Calculated properties

gaseous Ti(NH2)3(NMe2) (name: triamido(dimethylamido)titanium) was studied in G0W0@ωB97X-D3(BJ)//ωB97X-D3(BJ) (remark: not checked against measurements), where its electron binding energy of occupied level 7, numbered downward from the highest with degenerate levels taken together equals 13.8 eV, its electron binding energy of occupied level 8, numbered downward from the highest with degenerate levels taken together equals 15.0 eV, its electron binding energy of occupied level 9, numbered downward from the highest with degenerate levels taken together equals 15.3 eV, its electron binding energy of occupied level 10, numbered downward from the highest with degenerate levels taken together equals 15.6 eV, its electron binding energy of occupied level 11, numbered downward from the highest with degenerate levels taken together equals 19.7 eV and its electron binding energy of occupied level 12, numbered downward from the highest with degenerate levels taken together equals 22.7 eV.
Within G0W0@ωB97X-D3(BJ)//ωB97X-D3(BJ), gaseous Hf(CH2Ph)Cl3 (name: (benzyl)trichlorohafnium) (remark: not checked against measurements) is found to have an electron binding energy of occupied level 7, numbered downward from the highest with degenerate levels taken together of 12.4 eV, an electron binding energy of occupied level 8, numbered downward from the highest with degenerate levels taken together of 12.6 eV, an electron binding energy of occupied level 9, numbered downward from the highest with degenerate levels taken together of 12.8 eV, an electron binding energy of occupied level 10, numbered downward from the highest with degenerate levels taken together of 12.9 eV, an electron binding energy of occupied level 11, numbered downward from the highest with degenerate levels taken together of 13.3 eV and an electron binding energy of occupied level 12, numbered downward from the highest with degenerate levels taken together of 14.0 eV.
gaseous Mo(C6H6)2 (name: bis(benzene)molybdenum) was studied in G0W0@ωB97X-D3(BJ)//ωB97X-D3(BJ) (remark: not checked against measurements), where its electron binding energy of occupied level 7, numbered downward from the highest with degenerate levels taken together equals 13.1 eV, its electron binding energy of occupied level 8, numbered downward from the highest with degenerate levels taken together equals 14.6 eV, its electron binding energy of occupied level 9, numbered downward from the highest with degenerate levels taken together equals 14.6 eV, its electron binding energy of occupied level 10, numbered downward from the highest with degenerate levels taken together equals 15.7 eV, its electron binding energy of occupied level 11, numbered downward from the highest with degenerate levels taken together equals 17.1 eV and its electron binding energy of occupied level 12, numbered downward from the highest with degenerate levels taken together equals 17.5 eV.
Within G0W0@ωB97X-D3(BJ)//ωB97X-D3(BJ), gaseous Ta(NMe2)4 (name: tetrakis(dimethylamido)tantalum) (remark: not checked against measurements) is found to have an electron binding energy of occupied level 7, numbered downward from the highest with degenerate levels taken together of 12.7 eV, an electron binding energy of occupied level 8, numbered downward from the highest with degenerate levels taken together of 13.5 eV, an electron binding energy of occupied level 9, numbered downward from the highest with degenerate levels taken together of 14.6 eV, an electron binding energy of occupied level 10, numbered downward from the highest with degenerate levels taken together of 15.0 eV, an electron binding energy of occupied level 11, numbered downward from the highest with degenerate levels taken together of 15.0 eV and an electron binding energy of occupied level 12, numbered downward from the highest with degenerate levels taken together of 15.2 eV.
gaseous LaBr3 (name: lanthanum tribromide) was studied in G0W0@ωB97X-D3(BJ)//ωB97X-D3(BJ) (remark: not checked against measurements), where its electron binding energy of occupied level 7, numbered downward from the highest with degenerate levels taken together equals 27.5 eV and its electron binding energy of occupied level 8, numbered downward from the highest with degenerate levels taken together equals 27.5 eV.
Within G0W0@ωB97X-D3(BJ)//ωB97X-D3(BJ), gaseous TiEt (name: ethyltitanium) (remark: not checked against measurements) is found to have an electron binding energy of occupied level 7, numbered downward from the highest with degenerate levels taken together of 13.9 eV, an electron binding energy of occupied level 8, numbered downward from the highest with degenerate levels taken together of 14.5 eV, an electron binding energy of occupied level 9, numbered downward from the highest with degenerate levels taken together of 19.2 eV and an electron binding energy of occupied level 10, numbered downward from the highest with degenerate levels taken together of 23.1 eV.
gaseous TaF2Cl3 (name: trichlorodifluorotantalum) was studied in G0W0@ωB97X-D3(BJ)//ωB97X-D3(BJ) (remark: not checked against measurements), where its electron binding energy of occupied level 7, numbered downward from the highest with degenerate levels taken together equals 15.4 eV, its electron binding energy of occupied level 8, numbered downward from the highest with degenerate levels taken together equals 16.3 eV, its electron binding energy of occupied level 9, numbered downward from the highest with degenerate levels taken together equals 17.6 eV, its electron binding energy of occupied level 10, numbered downward from the highest with degenerate levels taken together equals 25.5 eV, its electron binding energy of occupied level 11, numbered downward from the highest with degenerate levels taken together equals 35.8 eV and its electron binding energy of occupied level 12, numbered downward from the highest with degenerate levels taken together equals 36.8 eV.
Within G0W0@ωB97X-D3(BJ)//ωB97X-D3(BJ), gaseous Mo(CO)6 (name: hexacarbonylmolybdenum) (remark: not checked against measurements) is found to have an electron binding energy of occupied level 7, numbered downward from the highest with degenerate levels taken together of 18.9 eV, an electron binding energy of occupied level 8, numbered downward from the highest with degenerate levels taken together of 19.4 eV and an electron binding energy of occupied level 9, numbered downward from the highest with degenerate levels taken together of 34.9 eV.
gaseous SiI(NMe2)3 (name: tris(dimethylamino)iodosilane) was studied in G0W0@ωB97X-D3(BJ)//ωB97X-D3(BJ), where its electron binding energy of occupied level 7, numbered downward from the highest with degenerate levels taken together equals 13.9 eV, its electron binding energy of occupied level 8, numbered downward from the highest with degenerate levels taken together equals 15.2 eV, its electron binding energy of occupied level 9, numbered downward from the highest with degenerate levels taken together equals 15.5 eV, its electron binding energy of occupied level 10, numbered downward from the highest with degenerate levels taken together equals 15.7 eV, its electron binding energy of occupied level 11, numbered downward from the highest with degenerate levels taken together equals 16.4 eV and its electron binding energy of occupied level 12, numbered downward from the highest with degenerate levels taken together equals 17.4 eV.
gaseous In(NEtMe)2 (name: bis(ethylmethylamido)indium) was studied in G0W0@ωB97X-D3(BJ)//ωB97X-D3(BJ) (remark: not checked against measurements), where its electron binding energy of occupied level 7, numbered downward from the highest with degenerate levels taken together equals 12.3 eV, its electron binding energy of occupied level 8, numbered downward from the highest with degenerate levels taken together equals 12.3 eV, its electron binding energy of occupied level 9, numbered downward from the highest with degenerate levels taken together equals 12.4 eV, its electron binding energy of occupied level 10, numbered downward from the highest with degenerate levels taken together equals 13.2 eV, its electron binding energy of occupied level 11, numbered downward from the highest with degenerate levels taken together equals 14.2 eV and its electron binding energy of occupied level 12, numbered downward from the highest with degenerate levels taken together equals 14.5 eV.
gaseous Si(O)HMe (name: hydrido(methyl)oxosilicon) was studied in G0W0@ωB97X-D3(BJ)//ωB97X-D3(BJ) (remark: not checked against measurements), where its electron binding energy of occupied level 7, numbered downward from the highest with degenerate levels taken together equals 23.7 eV and its electron binding energy of occupied level 8, numbered downward from the highest with degenerate levels taken together equals 28.4 eV.
Within G0W0@ωB97X-D3(BJ)//ωB97X-D3(BJ), gaseous MoO(OEt) (name: ethoxooxomolybdenum) (remark: not checked against measurements) is found to have an electron binding energy of occupied level 7, numbered downward from the highest with degenerate levels taken together of 11.9 eV, an electron binding energy of occupied level 8, numbered downward from the highest with degenerate levels taken together of 12.3 eV, an electron binding energy of occupied level 9, numbered downward from the highest with degenerate levels taken together of 12.6 eV, an electron binding energy of occupied level 10, numbered downward from the highest with degenerate levels taken together of 12.7 eV, an electron binding energy of occupied level 11, numbered downward from the highest with degenerate levels taken together of 12.9 eV and an electron binding energy of occupied level 12, numbered downward from the highest with degenerate levels taken together of 13.9 eV.
Within G0W0@ωB97X-D3(BJ)//ωB97X-D3(BJ), gaseous NF (name: nitrogen monofluoride) (remark: not checked against measurements) is found to have an electron binding energy of occupied level 7, numbered downward from the highest with degenerate levels taken together of 26.3 eV, an electron binding energy of occupied level 8, numbered downward from the highest with degenerate levels taken together of 40.4 eV and an electron binding energy of occupied level 9, numbered downward from the highest with degenerate levels taken together of 41.9 eV.
gaseous Hf(NMe2)3(OAc) (name: (acetato)tris(dimethylamido)hafnium) was studied in G0W0@ωB97X-D3(BJ)//ωB97X-D3(BJ) (remark: not checked against measurements), where its electron binding energy of occupied level 7, numbered downward from the highest with degenerate levels taken together equals 12.0 eV, its electron binding energy of occupied level 8, numbered downward from the highest with degenerate levels taken together equals 12.5 eV, its electron binding energy of occupied level 9, numbered downward from the highest with degenerate levels taken together equals 12.8 eV, its electron binding energy of occupied level 10, numbered downward from the highest with degenerate levels taken together equals 13.5 eV, its electron binding energy of occupied level 11, numbered downward from the highest with degenerate levels taken together equals 14.0 eV and its electron binding energy of occupied level 12, numbered downward from the highest with degenerate levels taken together equals 14.6 eV.
gaseous FeCl(CO)2 (name: dicarbonylchloroiron) was studied in G0W0@ωB97X-D3(BJ)//ωB97X-D3(BJ) (remark: not checked against measurements; a ground state's spin is unsure), where its electron binding energy of occupied level 7, numbered downward from the highest with degenerate levels taken together equals 10.6 eV, its electron binding energy of occupied level 8, numbered downward from the highest with degenerate levels taken together equals 11.2 eV, its electron binding energy of occupied level 9, numbered downward from the highest with degenerate levels taken together equals 11.3 eV, its electron binding energy of occupied level 10, numbered downward from the highest with degenerate levels taken together equals 11.7 eV, its electron binding energy of occupied level 11, numbered downward from the highest with degenerate levels taken together equals 12.0 eV and its electron binding energy of occupied level 12, numbered downward from the highest with degenerate levels taken together equals 12.2 eV.
Within G0W0@ωB97X-D3(BJ)//ωB97X-D3(BJ), gaseous AlH(OEt) (name: ethoxohydridoaluminium) (remark: not checked against measurements) is found to have an electron binding energy of occupied level 7, numbered downward from the highest with degenerate levels taken together of 13.8 eV, an electron binding energy of occupied level 8, numbered downward from the highest with degenerate levels taken together of 14.5 eV, an electron binding energy of occupied level 9, numbered downward from the highest with degenerate levels taken together of 16.1 eV, an electron binding energy of occupied level 10, numbered downward from the highest with degenerate levels taken together of 16.6 eV, an electron binding energy of occupied level 11, numbered downward from the highest with degenerate levels taken together of 16.7 eV and an electron binding energy of occupied level 12, numbered downward from the highest with degenerate levels taken together of 20.5 eV.
Within G0W0@ωB97X-D3(BJ)//ωB97X-D3(BJ), gaseous Ir(SiH3)(CO)4 (name: tetracarbonyl(silyl)iridium) (remark: not checked against measurements) is found to have an electron binding energy of occupied level 7, numbered downward from the highest with degenerate levels taken together of 16.8 eV, an electron binding energy of occupied level 8, numbered downward from the highest with degenerate levels taken together of 17.1 eV, an electron binding energy of occupied level 9, numbered downward from the highest with degenerate levels taken together of 18.0 eV, an electron binding energy of occupied level 10, numbered downward from the highest with degenerate levels taken together of 19.3 eV, an electron binding energy of occupied level 11, numbered downward from the highest with degenerate levels taken together of 20.1 eV and an electron binding energy of occupied level 12, numbered downward from the highest with degenerate levels taken together of 35.0 eV.
gaseous WF2Cl (name: chlorodifluorotungsten) was studied in G0W0@ωB97X-D3(BJ)//ωB97X-D3(BJ) (remark: not checked against measurements), where its electron binding energy of occupied level 7, numbered downward from the highest with degenerate levels taken together equals 13.9 eV, its electron binding energy of occupied level 8, numbered downward from the highest with degenerate levels taken together equals 15.3 eV, its electron binding energy of occupied level 9, numbered downward from the highest with degenerate levels taken together equals 15.9 eV, its electron binding energy of occupied level 10, numbered downward from the highest with degenerate levels taken together equals 16.3 eV, its electron binding energy of occupied level 11, numbered downward from the highest with degenerate levels taken together equals 16.7 eV and its electron binding energy of occupied level 12, numbered downward from the highest with degenerate levels taken together equals 25.1 eV.
Within G0W0@ωB97X-D3(BJ)//ωB97X-D3(BJ), gaseous SiMe2(SiH3) (name: dimethyl(silyl)silicon) (remark: not checked against measurements) is found to have an electron binding energy of occupied level 7, numbered downward from the highest with degenerate levels taken together of 14.5 eV, an electron binding energy of occupied level 8, numbered downward from the highest with degenerate levels taken together of 15.0 eV, an electron binding energy of occupied level 9, numbered downward from the highest with degenerate levels taken together of 15.5 eV, an electron binding energy of occupied level 10, numbered downward from the highest with degenerate levels taken together of 17.9 eV, an electron binding energy of occupied level 11, numbered downward from the highest with degenerate levels taken together of 22.3 eV and an electron binding energy of occupied level 12, numbered downward from the highest with degenerate levels taken together of 22.9 eV.
Within G0W0@ωB97X-D3(BJ)//ωB97X-D3(BJ), gaseous Sn(O)Me (name: methyloxotin) (remark: not checked against measurements) is found to have an electron binding energy of occupied level 7, numbered downward from the highest with degenerate levels taken together of 14.5 eV, an electron binding energy of occupied level 8, numbered downward from the highest with degenerate levels taken together of 14.5 eV, an electron binding energy of occupied level 9, numbered downward from the highest with degenerate levels taken together of 14.9 eV, an electron binding energy of occupied level 10, numbered downward from the highest with degenerate levels taken together of 22.5 eV, an electron binding energy of occupied level 11, numbered downward from the highest with degenerate levels taken together of 26.5 eV and an electron binding energy of occupied level 12, numbered downward from the highest with degenerate levels taken together of 28.5 eV.
Within G0W0@ωB97X-D3(BJ)//ωB97X-D3(BJ), gaseous Ti(SiMe3)Cl3 (name: trichloro(trimethylsilyl)titanium) (remark: not checked against measurements) is found to have an electron binding energy of occupied level 7, numbered downward from the highest with degenerate levels taken together of 13.6 eV, an electron binding energy of occupied level 8, numbered downward from the highest with degenerate levels taken together of 13.7 eV, an electron binding energy of occupied level 9, numbered downward from the highest with degenerate levels taken together of 14.2 eV, an electron binding energy of occupied level 10, numbered downward from the highest with degenerate levels taken together of 14.7 eV, an electron binding energy of occupied level 11, numbered downward from the highest with degenerate levels taken together of 15.9 eV and an electron binding energy of occupied level 12, numbered downward from the highest with degenerate levels taken together of 22.3 eV.
Within G0W0@ωB97X-D3(BJ)//ωB97X-D3(BJ), gaseous Pd(PF3)2 (name: bis(trifluorophosphine)palladium) (remark: not checked against measurements) is found to have an electron binding energy of occupied level 7, numbered downward from the highest with degenerate levels taken together of 15.9 eV, an electron binding energy of occupied level 8, numbered downward from the highest with degenerate levels taken together of 16.4 eV, an electron binding energy of occupied level 9, numbered downward from the highest with degenerate levels taken together of 17.5 eV, an electron binding energy of occupied level 10, numbered downward from the highest with degenerate levels taken together of 18.7 eV, an electron binding energy of occupied level 11, numbered downward from the highest with degenerate levels taken together of 19.5 eV and an electron binding energy of occupied level 12, numbered downward from the highest with degenerate levels taken together of 22.7 eV.
gaseous AsH2(NEt2) (name: (diethylamino)arsine) was studied in G0W0@ωB97X-D3(BJ)//ωB97X-D3(BJ), where its electron binding energy of occupied level 7, numbered downward from the highest with degenerate levels taken together equals 13.2 eV, its electron binding energy of occupied level 8, numbered downward from the highest with degenerate levels taken together equals 13.8 eV, its electron binding energy of occupied level 9, numbered downward from the highest with degenerate levels taken together equals 14.5 eV, its electron binding energy of occupied level 10, numbered downward from the highest with degenerate levels taken together equals 15.6 eV, its electron binding energy of occupied level 11, numbered downward from the highest with degenerate levels taken together equals 16.2 eV and its electron binding energy of occupied level 12, numbered downward from the highest with degenerate levels taken together equals 18.4 eV.
Within G0W0@ωB97X-D3(BJ)//ωB97X-D3(BJ), gaseous PMe2(NCO) (name: (isocyanato)dimethylphosphine) is found to have an electron binding energy of occupied level 7, numbered downward from the highest with degenerate levels taken together of 15.3 eV, an electron binding energy of occupied level 8, numbered downward from the highest with degenerate levels taken together of 16.0 eV, an electron binding energy of occupied level 9, numbered downward from the highest with degenerate levels taken together of 16.1 eV and an electron binding energy of occupied level 10, numbered downward from the highest with degenerate levels taken together of 17.3 eV.
gaseous MoCpH2 (name: (cyclopentadienyl)dihydridomolybdenum) was studied in G0W0@ωB97X-D3(BJ)//ωB97X-D3(BJ) (remark: not checked against measurements), where its electron binding energy of occupied level 7, numbered downward from the highest with degenerate levels taken together equals 10.1 eV, its electron binding energy of occupied level 8, numbered downward from the highest with degenerate levels taken together equals 10.6 eV, its electron binding energy of occupied level 9, numbered downward from the highest with degenerate levels taken together equals 11.0 eV, its electron binding energy of occupied level 10, numbered downward from the highest with degenerate levels taken together equals 13.9 eV, its electron binding energy of occupied level 11, numbered downward from the highest with degenerate levels taken together equals 14.1 eV and its electron binding energy of occupied level 12, numbered downward from the highest with degenerate levels taken together equals 14.6 eV.
Within G0W0@ωB97X-D3(BJ)//ωB97X-D3(BJ), gaseous TiCp(NH2)2 (name: diamido(cyclopentadienyl)titanium) (remark: not checked against measurements) is found to have an electron binding energy of occupied level 7, numbered downward from the highest with degenerate levels taken together of 13.5 eV, an electron binding energy of occupied level 8, numbered downward from the highest with degenerate levels taken together of 13.8 eV, an electron binding energy of occupied level 9, numbered downward from the highest with degenerate levels taken together of 15.6 eV, an electron binding energy of occupied level 10, numbered downward from the highest with degenerate levels taken together of 17.5 eV, an electron binding energy of occupied level 11, numbered downward from the highest with degenerate levels taken together of 18.0 eV and an electron binding energy of occupied level 12, numbered downward from the highest with degenerate levels taken together of 22.5 eV.
gaseous MoCl3(PMe3)2 (name: trichlorobis(trimethylphosphine)molybdenum) was studied in G0W0@ωB97X-D3(BJ)//ωB97X-D3(BJ) (remark: not checked against measurements), where its electron binding energy of occupied level 7, numbered downward from the highest with degenerate levels taken together equals 9.9 eV, its electron binding energy of occupied level 8, numbered downward from the highest with degenerate levels taken together equals 10.2 eV, its electron binding energy of occupied level 9, numbered downward from the highest with degenerate levels taken together equals 10.5 eV, its electron binding energy of occupied level 10, numbered downward from the highest with degenerate levels taken together equals 10.7 eV, its electron binding energy of occupied level 11, numbered downward from the highest with degenerate levels taken together equals 10.7 eV and its electron binding energy of occupied level 12, numbered downward from the highest with degenerate levels taken together equals 10.9 eV.
gaseous GeCl2(C2H4) (name: dichloro(ethylene)germanium) was studied in G0W0@ωB97X-D3(BJ)//ωB97X-D3(BJ), where its electron binding energy of occupied level 7, numbered downward from the highest with degenerate levels taken together equals 14.0 eV, its electron binding energy of occupied level 8, numbered downward from the highest with degenerate levels taken together equals 15.7 eV, its electron binding energy of occupied level 9, numbered downward from the highest with degenerate levels taken together equals 16.9 eV and its electron binding energy of occupied level 10, numbered downward from the highest with degenerate levels taken together equals 17.0 eV.
Within G0W0@ωB97X-D3(BJ)//ωB97X-D3(BJ), gaseous IrI4 (name: iridium tetraiodide) (remark: not checked against measurements) is found to have an electron binding energy of occupied level 7, numbered downward from the highest with degenerate levels taken together of 10.4 eV, an electron binding energy of occupied level 8, numbered downward from the highest with degenerate levels taken together of 10.6 eV, an electron binding energy of occupied level 9, numbered downward from the highest with degenerate levels taken together of 11.1 eV, an electron binding energy of occupied level 10, numbered downward from the highest with degenerate levels taken together of 11.8 eV, an electron binding energy of occupied level 11, numbered downward from the highest with degenerate levels taken together of 12.2 eV and an electron binding energy of occupied level 12, numbered downward from the highest with degenerate levels taken together of 12.3 eV.